Computed values

- As8CdZn (space group P-1, No. 2): HSE06 (remark: doubtful: it includes the strain energy of another functional's geometry) energy of formation -0.09 eV/atom
- Co3Fe5NiPt (space group P4mm, No. 99), (110)-oriented surface, thickness t = 3.8 Å: r2SCAN surface energy 2.36 J/m2
- Ga4Hf3Mg4Rh4Zr (space group P-43m, No. 215): HSE06 density of states within about 0.4 eV of the Fermi level 0.351 states/eV per atom
- Cd3HgTe4 (space group Pmm2): r²SCANh calculated widest gap near the Fermi level 1.234 eV, calculated gap between filled and empty levels 1.234 eV; vs experimental value: Cd0.75Hg0.25Te (alloy, F-43m): optical gap = 1.03 eV (film, electrodeposited, annealed at 300 C, optical absorption)